{"compound": "bare (0001) face of beta-Si3N4", "system": "surface Si atom (bonded to 3 N, and to Xe of the adsorbate; 0.4 Å below the adsorbate-free surface's top heavy atom) beside reacted XeF2 (split into Xe (on Si) and 2 × F (on Si)), coverage = 0.67/nm2", "method": "r2SCAN ΔSCF on r2SCAN+rVV10 geometries", "remark": "its lab check passed, but had no case like this; the surface is metastable, as it has a lower form; other products may be lower", "Si 2p3/2 XPS shift due to initial-state effects, measured from the substrate's own peak [eV]": 0.62}
{"compound": "α-cristobalite SiO2(101) surface with 4.9 single silanol groups per nm²", "system": "Si atom (in C6H18Cl2GeSbSi2; bonded to 3 C and Sb; one of 2 alike) of the adsorbed product of the step O-GeCl3* + Sb(SiMe3)3 → O-GeCl2(Sb(SiMe3)2)* + SiMe3Cl (earlier: GeCl4 binds at O-H and loses Cl as HCl), coverage = 0.61/nm2", "method": "r2SCAN ΔSCF on r2SCAN+rVV10 geometries", "remark": "its lab check passed, but had no case like this; the product may have lower forms", "Si 2p3/2 XPS shift due to initial-state effects, measured from the substrate's own peak [eV]": -1.86}
{"compound": "pristine Cu2O (111) facet", "system": "Si atom (in Cl2HSi; bonded to H and 2 Cl, and to O of the surface) of reacted SiHCl3 (split into Cl2HSi (on Cu and O) and Cl (on Cu)), coverage = 0.81/nm2", "method": "r2SCAN ΔSCF on r2SCAN+rVV10 geometries", "remark": "not checked against measurements; another termination may be more stable; the surface is metastable, as it has a lower form; includes a rearrangement of the slab; other products may be lower", "initial-state contribution to the Si 2p3/2 core-level shift relative to Si bonded to H and 3 Cl in gaseous SiHCl3 [eV]": 0.33}
{"compound": "Ru(0001) with 1 ML of H in fcc sites", "system": "Si atom (in a molecule with no bond to the surface; bonded to N and 3 C) of intact adsorbed SiMe3(NMe2), coverage = 0.99/nm2", "method": "r2SCAN ΔSCF on r2SCAN+rVV10 geometries", "remark": "not checked against measurements", "initial-state part of the Si 2p3/2 shift (relative to Si bonded to N and 3 C in gaseous SiMe3(NMe2), after adding the adsorbate-free surface's work function) [eV]": 0.61}